First-principles data

YWB3 in P21/m / r2SCAN / volume-normalized absorption cross section of a small nanosphere in water (400–700 nm) 15 μm²/μm³ / volume-normalized absorption cross section of a small nanosphere in water (700–1350 nm) 5.7 μm²/μm³
CaMn4P12 in Im-3 / r2SCAN / volume-normalized absorption cross section of a small nanosphere in water (400–700 nm) 6.7 μm²/μm³ / volume-normalized absorption cross section of a small nanosphere in water (700–1350 nm) 5.0 μm²/μm³
Ta3NbW2 in P4/mmm / r2SCAN / volume-normalized absorption cross section of a small nanosphere in water (400–700 nm) 14 μm²/μm³ / volume-normalized absorption cross section of a small nanosphere in water (700–1350 nm) 5.0 μm²/μm³
TaW in Cmme / r2SCAN / volume-normalized absorption cross section of a small nanosphere in water (400–700 nm) 13 μm²/μm³ / volume-normalized absorption cross section of a small nanosphere in water (700–1350 nm) 4.9 μm²/μm³
TiTaB4 in Immm / r2SCAN / volume-normalized absorption cross section of a small nanosphere in water (400–700 nm) 18 μm²/μm³ / volume-normalized absorption cross section of a small nanosphere in water (700–1350 nm) 5.2 μm²/μm³
BaMg4AgIn2 in R-3m / r2SCAN / volume-normalized absorption cross section of a small nanosphere in water (400–700 nm) 9.8 μm²/μm³ / volume-normalized absorption cross section of a small nanosphere in water (700–1350 nm) 3.6 μm²/μm³
Ca3MgSn12 in P4/mmm / r2SCAN / volume-normalized absorption cross section of a small nanosphere in water (400–700 nm) 8.5 μm²/μm³ / volume-normalized absorption cross section of a small nanosphere in water (700–1350 nm) 1.5 μm²/μm³
LaYMg4 in F-43m / r2SCAN / volume-normalized absorption cross section of a small nanosphere in water (400–700 nm) 23 μm²/μm³ / volume-normalized absorption cross section of a small nanosphere in water (700–1350 nm) 5.4 μm²/μm³
CaScAg4 in Cmmm / r2SCAN / volume-normalized absorption cross section of a small nanosphere in water (400–700 nm) 25 μm²/μm³ / volume-normalized absorption cross section of a small nanosphere in water (700–1350 nm) 7.7 μm²/μm³
Sr4CaMg2 in R-3m / r2SCAN / volume-normalized absorption cross section of a small nanosphere in water (400–700 nm) 56 μm²/μm³ / volume-normalized absorption cross section of a small nanosphere in water (700–1350 nm) 6.9 μm²/μm³
RuSe2 in C2/m / r²SCAN+rVV10 / volume-normalized absorption cross section of a small nanosphere in water (400–700 nm) 9.5 μm²/μm³ / volume-normalized absorption cross section of a small nanosphere in water (700–1350 nm) 2.9 μm²/μm³
Sr2Pd6As5 in I4/mmm / r2SCAN / volume-normalized absorption cross section of a small nanosphere in water (400–700 nm) 22 μm²/μm³ / volume-normalized absorption cross section of a small nanosphere in water (700–1350 nm) 9.1 μm²/μm³
La3ScAl8 in P3m1 / r2SCAN / volume-normalized absorption cross section of a small nanosphere in water (400–700 nm) 11 μm²/μm³ / volume-normalized absorption cross section of a small nanosphere in water (700–1350 nm) 4.1 μm²/μm³
TiVRuAl in F-43m / r2SCAN / volume-normalized absorption cross section of a small nanosphere in water (400–700 nm) 6.6 μm²/μm³ / volume-normalized absorption cross section of a small nanosphere in water (700–1350 nm) 3.1 μm²/μm³
La2AgIn in Pmm2 / r2SCAN / volume-normalized absorption cross section of a small nanosphere in water (400–700 nm) 20 μm²/μm³ / volume-normalized absorption cross section of a small nanosphere in water (700–1350 nm) 4.7 μm²/μm³
SrNiZn2 in R-3m / r2SCAN / volume-normalized absorption cross section of a small nanosphere in water (400–700 nm) 27 μm²/μm³ / volume-normalized absorption cross section of a small nanosphere in water (700–1350 nm) 5.0 μm²/μm³